First-principles data

ωB97M-V//ωB97X-D3(BJ) predicts that gaseous ReH4 (name: rhenium tetrahydride) has a Re 5d contribution to the orbital from which the electron is removed in vertical ionisation of 100 % and a r.m.s. radius of the orbital that loses an electron on vertical ionisation of 1.2 Å.
ωB97M-V//ωB97X-D3(BJ) gives gaseous ReOCl2 (name: dichlorooxorhenium) a Re 5d contribution to the orbital from which the electron is removed in vertical ionisation of 73 %, a Re 6s contribution to the orbital from which the electron is removed in vertical ionisation of 22 % and a r.m.s. radius of the orbital that loses an electron on vertical ionisation of 1.3 Å.
ωB97M-V//ωB97X-D3(BJ) predicts that gaseous Re(OH)4 (name: tetrahydroxorhenium) (remark: spin-contaminated) has a Re 5d contribution to the orbital from which the electron is removed in vertical ionisation of 71 %, an O 2p contribution to the orbital from which the electron is removed in vertical ionisation of 16 %, a H 1s contribution to the orbital from which the electron is removed in vertical ionisation of 6 % and a r.m.s. radius of the orbital that loses an electron on vertical ionisation of 1.4 Å.